Calculated properties

Task: estimate the ωB97X-D3(BJ) result for the gas-phase oxygen transfer RuCl4 + N2O → RuOCl4 + N2.
Answer: r_Ru–O (new bond in product 1) 1.59 Å, Ru–O Mayer bond order in the first product (new bond) 1.93 and Hirshfeld atomic charge of ruthenium in product 1 0.69 e

Task: estimate the RPBE on rescaled r²SCAN geometries result for phosphorus trapped by the aluminum vacancy in tetragonal Al3Ti (space group I4/mmm) (most favorable of the nonequivalent Al sites, P surrounded by 4 Ti and 8 Al atoms) (remark: not checked against measurements).
Answer: binding energy of interstitial phosphorus to the vacancy excluding ZPE (positive for attraction) 4.18 eV and vacancy trap binding energy for the phosphorus interstitial (attraction positive, r2SCAN ZPVE included) 4.19 eV

Task: estimate the LAK on r²SCAN geometries result for an O atom (bonded to 1 In and 2 Ga; to 2 In and 1 Ga without the defect; 1.44 Å from the defect) at an O vacancy (charge +2; the missing O was bonded to 1 In and 2 Ga; nearest metals Ga at 1.9 Å, Ga at 2.1 Å, In at 2.4 Å, In at 3.4 Å and In at 3.6 Å) in amorphous In-Ga mixed oxide with a molar In-to-Ga ratio of 1:1 (remark: such values missed their lab check; a learned potential made the glass).
Answer: C_Q (e²qQ/h) of ¹⁷O 4.97 MHz

Q: What does r²SCAN+rVV10 give for perovskite-phase CaTiO3 with Zn occupying 1 of the Ca sites in 8 formula units (stress-free, space group Pm, pseudocubic axes a ≤ b ≤ c) (remark: not checked against measurements; the perovskite cell's tilts and polarity may come from its cation order; includes local shifts around the defects)?
A: The average polar shift of Ti in the a direction is 0.046 Å, the mean Ti polar displacement along the b axis is 0.000 Å and the c component of the average Ti polar displacement is 0.122 Å.

Q: What does r²SCAN on HSE06 geometries give for a carbon–nitrogen defect pair (CO–NO) in ordered Hf0.5Zr0.5O2 (space group Pc) (polar orthorhombic phase, Hf and Zr in alternate (001) planes, charge 0, spin 1/2, on the O site with 2 Hf and 2 Zr at a mean 2.19 Å and the O site with 2 Hf and 2 Zr at a mean 2.19 Å, about C1 symmetry, nucleus: Hf with 6 O at 2.03 to 2.39 Å and 1 C at 2.60 Å, 2.6 Å from the atom with the most spin)?
A: The Voronoi spin population of the atom is 0.047 electrons.

Q: What does ωB97X-D3(BJ) give for the vapor-phase conversion of HfCl4 to Hf(CH3C(O)O)Cl3 by protonolysis with CH3C(O)OH (byproduct HCl)?
A: The entropy change from separated reactants to the transition state on the singlet potential energy surface at 298 K and 1 bar is -166.7 J/(mol K) and the ZPE correction to the singlet barrier height measured from the isolated reactants is -11.3 kJ mol⁻¹.

Q: What does r²SCAN+rVV10 give for FE Hf0.5Zr0.5O2(111) (Pca2_1) between (111)-oriented iridium plates with no voltage across them (6 cation planes thick, ordered alloy, fcc Ir strained to fit the film, abrupt single-domain model, polarization counted from cubic fluorite, with 1/2 O added for each outermost cation at its top interface, polarized toward the top interface) (remark: not checked against measurements)?
A: The film-center-to-bulk ratio of out-of-plane polarization is 119 %.

Task: estimate the r²SCAN+rVV10 result for the band of the O-H stretch of weakly hydrogen-bonded OH bonded to Si (the highest in wavenumber of 3 such; 2 modes per cell) at the reacting site after the step Hf-O-H* + ZrCl4 → Hf-O-ZrCl3* + HCl (earlier: HfCl4 binds at O-H and loses Cl as HCl, then H2O replaces the grafted group's Cl with OH, releasing HCl (three times)) on hydroxylated α-cristobalite SiO2(101) (single silanols, 4.9 OH/nm²) (cell area 1.6 nm²) (remark: the product may have lower forms).
Answer: average bond length for the stretching mode 0.965 Å, Cartesian IFC between the bonded atoms in the bond direction 48.7 eV/Å² and dHB(H···O) 2.59 Å

Q: What does DFT (r2SCAN) give for cadmium diffusing by the vacancy mechanism in hexagonal Zr (space group P6_3/mmc) (Zr-site substitutional–vacancy pair, vacancy also on the Zr site) (remark: this method missed its lab check on differences between solutes)?
A: The activation energy of diffusion with equilibrium vacancies is 3.04 eV and the activation energy for diffusion with a frozen-in vacancy concentration is 0.75 eV.

Q: What does G0W0@ωB97X-D3(BJ)//ωB97X-D3(BJ) give for gaseous AsMe2(NEt2) (name: (diethylamino)dimethylarsine)?
A: The ionization energy of occupied level 1, counted from the highest, degenerate levels grouped is 8.1 eV, the ionization energy of occupied level 2, counted from the highest, degenerate levels grouped is 8.8 eV, the ionization energy of occupied level 3, counted from the highest, degenerate levels grouped is 11.1 eV, the ionization energy of occupied level 4, counted from the highest, degenerate levels grouped is 11.4 eV, the ionization energy of occupied level 5, counted from the highest, degenerate levels grouped is 12.2 eV and the ionization energy of occupied level 6, counted from the highest, degenerate levels grouped is 12.6 eV.

Task: estimate the DFT (r2SCAN) result for an In atom (bonded to 6 O; 2.54 Å from the defect) at interstitial H (charge +1; as a hydroxyl; nearest metals In at 2.5 Å, In at 2.6 Å, In at 2.8 Å, Ga at 2.9 Å and In at 3.0 Å) in amorphous In-Ga oxide (In:Ga = 2:1) (remark: such values missed their lab check, which had only other elements; a learned potential made the glass; includes a lasting rearrangement of the glass; the sign means little, as η is near 1).
Answer: C_Q(¹¹⁵In) -112 MHz and quadrupolar asymmetry parameter ηQ 0.93

Task: estimate the PBE0-D3(BJ) on r²SCAN+rVV10 geometries result for the reaction B-O + HCl → B-Cl + H-O of one molecule with one B-O bond in BSG oxide with a 4:15 B-to-Si atomic ratio (simulation cell Si30B8O72) (one typical site, d(B–O) = 1.36 Å, ∠B–O–Si = 143°, attacked B coordination 3 O, leaving O coordination 1 B + 1 Si) (remark: the glass is a bond-switching model; the highest of 2 saddles).
Answer: theoretical Γ-point band gap of the cell at the transition state 7.02 eV

Task: estimate the DFT (r2SCAN) result for V_O + S near the interface of a-Al2O3 on a-In3GaZn2O8 (a-Al2O3 side of interface 1, d = 0.4 Å) (remark: one site in one model; shallow levels aren't counted; the passivant doesn't stay bonded at the defect; a more oxidized form may be more stable; its depth differs with its charge).
Answer: most stable defect charge state with the Fermi energy at the amorphous In3GaZn2O8 valence-band edge 6 e

Q: What does DFT (r2SCAN) give for an ordered alloy with Al substituting for 1 of 8 Ga atoms in GaN (space group P6_3mc) (wurtzite, charge-neutral Ga7AlN8 supercell, space group P3m1, uniaxial tension along [0001], other stress components relaxed)?
A: The relative change in volume ΔV/V0 under 1% tensile strain is 0.6 %, the relative change in volume ΔV/V0 under 2.5% tensile strain is 1.6 %, the relative change in volume ΔV/V0 under 5% tensile strain is 3.4 %, the relative change in volume ΔV/V0 under 7.5% tensile strain is 5.3 %, the relative change in volume ΔV/V0 under 10% tensile strain is 7.3 % and the relative change in volume ΔV/V0 under 12.5% tensile strain is 9.7 %.

Task: estimate the HISS result for a carbon–magnesium defect pair (CSi–MgSi) in 4H-CSi (Si_k–Si_k site pair, M(q = -1) = 1 μ_B, M(q = -2) = 0 μ_B) (remark: such barriers missed their lab check, and real ones can be far lower).
Answer: classical activation energy for electron capture at charge -1, from the CC diagram 0.77 eV, Eb (Marcus), electron capture, q = -1 0.85 eV and Marcus hole-capture barrier, q = -2 0.90 eV

Task: estimate the r²SCAN-D4//ωB97X-D3(BJ) result for gas-phase Pt(OH)(2,4-pentanedionato) → Pt(OH) + 2,4-pentanedionato (acac: acetylacetonato) (remark: not checked against measurements).
Answer: energy required to break the bond at T = 0 K 3.58 eV

Task: estimate the ωB97M-V/SMD//B3LYP-D4 result for the reaction of neutral HF with Si(OH)3-C6H5 in water that breaks the Si-C bond (cluster model of an as-made or post-plasma low-k film) (3 additional explicit water molecules, 1 M etchant, direct pathway without adduct formation) (remark: this method missed its lab check).
Answer: free energy of the pre-reaction complex with respect to the isolated reactants at 25 °C 13.2 kJ mol⁻¹, ΔG‡ of the first step (H transfer) measured from the separated reactants at 25 °C 126.1 kJ mol⁻¹, G_rel (intermediate, scissile bond intact, 25 °C, zero at separated reactants) 99.4 kJ mol⁻¹, Gibbs energy of the second transition state relative to the separated reactants (Si-F forms and Si-C breaks, 25 °C) 120.5 kJ/mol and relative free energy of the product complex (PC) at 25 °C, with the sum of the isolated reactants set to zero -100.6 kJ mol⁻¹

Q: What does collision-limit rate theory on PW6B95-D3(BJ)//ωB97X-D3(BJ) give for the gas-phase ligand exchange TiH2CpCl + SiH4 → TiH3Cp + SiH3Cl (remark: not checked against measurements; no saddle was found, and the real rate may be far lower; one step's saddle wasn't found in DFT)?
A: The log10 k∞ at 100 °C (upper limit, k∞ in cm³ molecule⁻¹ s⁻¹) is -26.8, the log10 k∞ at 200 °C (upper limit, k∞ in cm³ molecule⁻¹ s⁻¹) is -22.8, the log10 k∞ at 300 °C (upper limit, k∞ in cm³ molecule⁻¹ s⁻¹) is -20.2 and the log10 k∞ at 400 °C (upper limit, k∞ in cm³ molecule⁻¹ s⁻¹) is -18.3.

Q: What does hybrid DFT (HSE06) give for interstitial O near the interface of monoclinic HfO2(001) on amorphous SiO2 (5.1 Å into the monoclinic HfO2 from interface 2, bonded to 3 Hf + 1 O at charge +2, bonded to 3 Hf at charge -2) (remark: one site in one model; a metastable level; the defect moves or rebonds away from this site; this method missed its lab check)?
A: The defect level (+1/0) measured from the valence band edge of monoclinic HfO2 is 0.81 eV, the E_CBM(monoclinic HfO2) − ε(+1/0) is 4.87 eV, the (+1/0) charge transition level above the a-SiO2 VBM is 1.37 eV, the EC − Et (+1/0, a-SiO2) is 6.10 eV, the defect level (0/-1) measured from the valence band edge of monoclinic HfO2 is 2.11 eV and the E_CBM(monoclinic HfO2) − ε(0/-1) is 3.57 eV.

Task: estimate the r²SCAN+rVV10 result for one N2 molecule in amorphous WO3 (at one cell's bottleneck, centred 3.34 Å from the nearest atom of the undisturbed glass, closest contact N to O 3.12 Å, at the transition state) (remark: a learned potential made the glass; its cells are open ones, with large voids; the gas only turns or shifts at the saddle; the barrier is only a lower bound for its path; a lower path may be missing).
Answer: net molecular charge (Bader) 0.00 e, bond distance within the molecule 1.112 Å, greatest distance moved by any atom of the glass 0.03 Å and host strain energy 0.00 eV

Q: What does DD-r²SCAN give for Ga on Al's site next to a vacancy of O in alpha-Al2O3 (space group R-3c) (net spin 0 μB at charge +2 and 1 μB at charge +1, in a metastable form at charge +1) (remark: one charge is never the lowest (negative U); such values missed their lab check)?
A: The lattice relaxation energy in charge state +2, starting from the relaxed structure of charge state +1 is 1.59 eV, the Huang–Rhys factor in charge state +2, starting from the geometry of charge state +1 is 27, the 1D effective phonon energy ħΩ, charge +2, +2/+1 CCD is 52 meV, the lattice relaxation energy in charge state +1, starting from the relaxed structure of charge state +2 is 1.59 eV, the Huang–Rhys factor in charge state +1, starting from the geometry of charge state +2 is 27 and the 1D effective phonon energy ħΩ, charge +1, +2/+1 CCD is 52 meV.

Task: estimate the r²SCAN with semicore states result for a Zn atom (bonded to 4 O at 1.99 to 2.04 Å) (the higher in coupling of 2 such) in amorphous In-Zn mixed oxide with a molar In-to-Zn ratio of 1:2 (pristine, quenched model 5) (remark: such values missed their lab check; a learned potential made the glass).
Answer: C_Q(⁶⁷Zn) 18.1 MHz

Q: What does hybrid DFT (HSE06) give for a calcium-on-yttrium substitution (CaY) in bixbyite O3Y2 (charge 0, spin 1/2, on the Y site with 6 O at a mean 2.28 Å, about C1 symmetry, nucleus: O with 3 Y at 2.30 to 2.53 Å and 1 Ca at 2.52 Å, with the most spin) (remark: a lower, rearranged state exists)?
A: The p contribution to the site's PAW-sphere spin magnetisation is 0.632 electrons.

Task: estimate the DLPNO-CCSD(T)/CBS//B3LYP-D4 plus ωB97M-V/SMD solvation result for the aqueous cleavage of the Si-N bond of Si(NH2)2(OH)-NH2 (a cluster model of silicon nitride) by H2F3⁻ (3 further explicit waters, etchant at 1 mol/L, associative path) (remark: this method missed its lab check; ωB97M-V's Si-N barriers are far below those from measured etch rates).
Answer: largest free energy barrier at 25 °C measured from the reactants or any preceding on- or off-pathway minimum 27.3 kJ mol⁻¹ and per-bond log10 TST rate (rate in s⁻¹) for 1 M etchant at T = 25 °C 8.0